First-principles data

bare Co(0001) slab, surface Co atom (bonded to 9 Co, and to C of the adsorbate; 0.1 Å above the adsorbate-free surface's top heavy atom) beside reacted MgCp2 (split into C5H5Mg (on Co) and C5H5 (on Co)), adsorption density 1.19 nm⁻²
functional: PBEsol ΔSCF on r2SCAN+rVV10 geometries
remark: its lab check passed, but had no case like this; its calibration, in a metal, may not carry over; other products may be lower; about the mean of a spin-split line
core-level Co 2p3/2 binding energy (from the Fermi level, calibrated to one measured line): 778.22 eV

pristine CoSi2(111) terminated by a complete Si–Co–Si triple layer, surface Co atom (bonded to 7 Si; 0.7 Å below the surface's top heavy atom; one of 9 alike)
functional: r2SCAN ΔSCF on r2SCAN+rVV10 geometries
remark: its lab check passed, but had no case like this; its calibration, in a metal, may not carry over
core-level Co 2p3/2 binding energy (from the Fermi level, calibrated to one measured line): 778.24 eV